Simulation summary

Task: estimate the r2SCAN+rVV10 result for Al substituting for Pt (7-fold site) in Nb4Pt5Sn5 (space group P1) (1 in 10) (remark: doubtful: it includes the strain energy of another functional's geometry).
Answer: substitution energy 3.66 eV

Q: What does PBEsol give for the point defect Ru_Fe in CaIrFeGe2 (space group No. 119) (1-in-5 replacement)?
A: The substitution energy is -0.52 eV.

Task: estimate the r2SCAN result for the point defect Pb_Mn in MnAl12 (space group No. 204) (1-in-4 replacement).
Answer: substitution energy 4.83 eV

Task: estimate the r2SCAN result for the point defect Se_As in CdSnPAs (space group No. 24) (1-in-8 replacement).
Answer: substitution energy 0.10 eV

Q: What does LDA give for the point defect As_Se in Sb4SeTe5 (space group No. 160) (1-in-4 replacement)?
A: The substitution energy is 0.61 eV.

Q: What does HSE06 give for the point defect Sn_Pd in SrZrPdTe3 (space group No. 11) (1-in-4 replacement) (remark: doubtful: it includes the strain energy of another functional's geometry)?
A: The substitution energy is 2.23 eV.

Task: estimate the GAM result for Ni substituting for Al (site 2 of 7) in MoAl4 (space group Cm) (1 in 24) (remark: doubtful: it includes the strain energy of another functional's geometry).
Answer: substitution energy 1.16 eV

Task: estimate the SCAN+rVV10 result for the point defect I_Te (next to 2 Cd and 2 Mg) in Mg3CdTe4 (space group No. 115) (1-in-16 replacement) (remark: doubtful: it includes the strain energy of another functional's geometry).
Answer: substitution energy 1.19 eV